Crystal & Symmetry & Case & Theory & Remark & Result \\
\hline
GaRhZr & P-62m & r2SCAN structure & DFT-r2SCAN & - & a-axis ρ₀λ figure of merit in the constant-mean-free-path approximation 26.9 ×10⁻¹⁶ Ω m²; ρ₀λ product along c (constant mean free path approximation) 10.8 ×10⁻¹⁶ Ω m²; ρ×λ figure of merit (constant mean free path, from the isotropic average of the conductivity tensor) 18.0 ×10⁻¹⁶ Ω m² \\
B2 RhTi & - & r2SCAN structure & DFT-r2SCAN & the lattice has imaginary phonons at 295 K in one or more functionals & ρ₀ × λ, isotropic constant electron mean free path 5.36 ×10⁻¹⁶ Ω m² \\
CrB-type AlHf & - & - & DFT-r2SCAN & not checked against measurements & a-axis ρ₀λ figure of merit in the constant-mean-free-path approximation 7.08 ×10⁻¹⁶ Ω m²; b-axis ρ₀λ figure of merit in the constant-mean-free-path approximation 21.3 ×10⁻¹⁶ Ω m²; ρ₀λ product along c (constant mean free path approximation) 20.0 ×10⁻¹⁶ Ω m²; (ρ₀λ)_avg, average over transport directions, constant mean free path 12.6 ×10⁻¹⁶ Ω m² \\
V$_{3}$GeC & Cmcm & r2SCAN structure, axes a < c < b & r²SCAN + SOC & - & a-axis ρ₀λ figure of merit in the constant-mean-free-path approximation 22.6 ×10⁻¹⁶ Ω m²; b-axis ρ₀λ figure of merit in the constant-mean-free-path approximation 20.0 ×10⁻¹⁶ Ω m²; ρ₀λ product along c (constant mean free path approximation) 9.89 ×10⁻¹⁶ Ω m²; ρ×λ figure of merit (constant mean free path, from the isotropic average of the conductivity tensor) 15.4 ×10⁻¹⁶ Ω m² \\
antiperovskite InLa$_{3}$C & - & r2SCAN structure & DFT-r2SCAN & - & ρ₀ × λ, isotropic constant electron mean free path 38.0 ×10⁻¹⁶ Ω m² \\
Chevrel phase LiMo6Se8 & R-3 & r2SCAN structure & DFT-HSE06 & - & a-axis ρ₀λ figure of merit in the constant-mean-free-path approximation 42.0 ×10⁻¹⁶ Ω m²; ρ₀λ product along c (constant mean free path approximation) 59.9 ×10⁻¹⁶ Ω m²; ρ×λ figure of merit (constant mean free path, from the isotropic average of the conductivity tensor) 46.6 ×10⁻¹⁶ Ω m² \\
rock-salt ScSb & Fm-3m & r2SCAN structure & DFT-r2SCAN & without dispersion, so weakly bound layers or chains may lie too far apart & ρ₀ × λ, isotropic constant electron mean free path 49.7 ×10⁻¹⁶ Ω m² \\
BaPtP & P213 & r2SCAN structure & DFT-PBEsol & - & ρ₀ × λ, isotropic constant electron mean free path 52.6 ×10⁻¹⁶ Ω m² \\
Zr5AlPb3 & P63/mcm & r2SCAN structure & r²SCAN + SOC & - & a-axis ρ₀λ figure of merit in the constant-mean-free-path approximation 41.9 ×10⁻¹⁶ Ω m²; ρ₀λ product along c (constant mean free path approximation) 14.1 ×10⁻¹⁶ Ω m²; ρ×λ figure of merit (constant mean free path, from the isotropic average of the conductivity tensor) 25.3 ×10⁻¹⁶ Ω m² \\
Re$_{2}$C & P6$_{3}$/mmc & - & DFT-r2SCAN & not checked against measurements & a-axis ρ₀λ figure of merit in the constant-mean-free-path approximation 16.1 ×10⁻¹⁶ Ω m²; ρ₀λ product along c (constant mean free path approximation) 6.73 ×10⁻¹⁶ Ω m²; (ρ₀λ)_avg, average over transport directions, constant mean free path 11.0 ×10⁻¹⁶ Ω m² \\
PdLaP & P6$_{3}$/mmc & r2SCAN structure & DFT-HSE06 & - & a-axis ρ₀λ figure of merit in the constant-mean-free-path approximation 68.0 ×10⁻¹⁶ Ω m²; ρ₀λ product along c (constant mean free path approximation) 202 ×10⁻¹⁶ Ω m²; ρ×λ figure of merit (constant mean free path, from the isotropic average of the conductivity tensor) 87.3 ×10⁻¹⁶ Ω m² \\
211 MAX phase AlTa$_{2}$C & - & - & TASK & not checked against measurements & a-axis ρ₀λ figure of merit in the constant-mean-free-path approximation 10.4 ×10⁻¹⁶ Ω m²; ρ₀λ product along c (constant mean free path approximation) 48.4 ×10⁻¹⁶ Ω m²; (ρ₀λ)_avg, average over transport directions, constant mean free path 14.0 ×10⁻¹⁶ Ω m² \\
Nb$_{2}$CP & P6$_{3}$/mmc & r2SCAN structure & DFT-PBEsol & - & a-axis ρ₀λ figure of merit in the constant-mean-free-path approximation 12.8 ×10⁻¹⁶ Ω m²; ρ₀λ product along c (constant mean free path approximation) 11.3 ×10⁻¹⁶ Ω m²; ρ×λ figure of merit (constant mean free path, from the isotropic average of the conductivity tensor) 12.3 ×10⁻¹⁶ Ω m² \\
VRh3 & Pm-3m & r2SCAN structure & DFT-PBEsol & - & ρ₀ × λ, isotropic constant electron mean free path 9.14 ×10⁻¹⁶ Ω m² \\
SnAgLu & P-62m & r2SCAN structure & r²SCAN + SOC & - & a-axis ρ₀λ figure of merit in the constant-mean-free-path approximation 101 ×10⁻¹⁶ Ω m²; ρ₀λ product along c (constant mean free path approximation) 47.1 ×10⁻¹⁶ Ω m²; ρ×λ figure of merit (constant mean free path, from the isotropic average of the conductivity tensor) 73.2 ×10⁻¹⁶ Ω m² \\
fluorite-type CoSi2 & Fm-3m & - & LAK & not checked against measurements & ρ₀ × λ, isotropic constant electron mean free path 9.40 ×10⁻¹⁶ Ω m² \\